HSE06 predicts that GdOCl in P4/nmm (+3% uniaxial strain along [001], other dimensions held) has a net magnetic moment of 2.33 μB/atom.